1. BaSnSe2F [P4/nmm]: HSE06 theoretical band gap 0.00 eV
2. ordered Sr$_{0.5}$Ca$_{0.5}$Pt$_2$ [F$\bar{4}$3m]: r²SCAN interband ε2 (3 eV) 10, interband ε2 (5 eV) 5.6
3. La$_3$Te$_2$S [P$\bar{3}$m1]: r2SCAN+rVV10 energy of formation -2.03 eV/atom
4. CuPd$_5$Se$_8$ [F$\bar{4}$3m]: r²SCAN volume 20.7 Å³/atom
5. Sr$_2$Au$_9$Al$_3$ [C2/c]: r²SCAN mean Bader basin volume (Sr) 16.9 Å³, mean Bader basin volume (Au) 24.4 Å³, mean Bader basin volume (Al) 7.3 Å³
6. FeV(PO$_4$)$_2$F$_2$ [P$\bar{1}$]: r2SCAN+U energy above hull 41 meV/atom, density 3.42 g/cm³
7. Rh$_3$PtIn$_4$ [I4/mmm]: r²SCAN interband ε2 (0.5 eV) 38, interband ε2 (0.75 eV) 17, interband ε2 (1 eV) 14, interband ε2 (1.25 eV) 13, interband ε2 (1.5 eV) 12, interband ε2 (2 eV) 12
8. Ba$_5$GeO$_4$Br$_6$ [C2/c]: r2SCAN+rVV10 volume 27.2 Å³/atom
9. Mo2Pd6Ag [P-6m2]: r²SCAN mean Bader basin volume (Mo) 13.8 Å³, mean Bader basin volume (Pd) 15.9 Å³, mean Bader basin volume (Ag) 15.4 Å³
10. C$_5$H$_6$O$_4$Zn [P2/c]: r2SCAN+rVV10 field gradient Vzz (Zn) 3.57 ×10²¹ V/m², field gradient's asymmetry (Zn) 0.25, quadrupole coupling size (Zn) 10.5 MHz, highest NQR line (Zn) 3.12 MHz
11. U$_3$MnSb$_5$ [P6$_3$/mcm]: r²SCAN net moment 1.33 μB/atom
12. CmVS$_3$ [Pnma]: HSE06 theoretical band gap 0.86 eV